- the gas-phase reaction RuCp2 + Si(OCH3)(OSiH3)3 → Ru(CH3O)Cp + Si(OSiH3)3(cyclo[CHCHCHCHCH]), second reactant: a molecular model of a methoxy group; surface modeled: silica: ωB97X-D3(BJ) length of the newly formed Ru–O bond in the first product 1.85 Å, Mayer bond order of the new Ru-O bond in the first product 0.80, Hirshfeld partial charge on the Ru atom of the first product 0.34 e, distance between the newly bonded Si and C atoms in the second product 1.87 Å, BO_Mayer(Si–C) of the new bond in product 2 0.98, q(Si) (Hirshfeld, reaction site, second product) 0.56 e
- the gas-phase protolysis Ru(acac)2(CO)2 + N2H4 → Ru(NH2NH)(acac)(CO)2 + Hacac, Hacac: acetylacetone (enol), acac: acetylacetonate: ωB97X-D3(BJ) Ru–O bond distance (reacting bond, first reactant) 2.05 Å, Mayer's bond order for the reacting ruthenium-oxygen bond in the first-listed reactant 0.96, Hirshfeld partial charge on the Ru atom of the first reactant 0.45 e, d(H–N) of the reacting bond in the second reactant 1.02 Å, H–N Mayer bond order in the second reactant (reacting bond) 0.99
- gas-phase protolysis Ru(acac)2(CO)2 + H2O2 → Ru(acac)(OOH)(CO)2 + Hacac, Hacac: acetylacetone (enol), acac: acetylacetonate: ωB97X-D3(BJ) length of the newly formed Ru–O bond in the first product 1.99 Å, Mayer bond order of the new Ru-O bond in the first product 1.00, Hirshfeld partial charge on the Ru atom of the first product 0.43 e, distance between the newly bonded H and O atoms in the second product 1.01 Å, BO_Mayer(H–O) of the new bond in product 2 0.86
- the transition state of the gas-phase protolysis Ru(acac)3 + HI → Ru(acac)2I + Hacac, doublet path; Hacac: acetylacetone (enol), acac: acetylacetonate: ωB97X-D3(BJ) Ru-O distance (breaking bond) 2.10 Å, Mayer bond order of the breaking Ru–O bond 0.55, H-I distance (breaking bond) 2.24 Å, Mayer bond order of the breaking H–I bond 0.24, interatomic distance R(Ru-I) of the incipient bond 3.33 Å, Ru–I Mayer bond order (forming bond) 0.36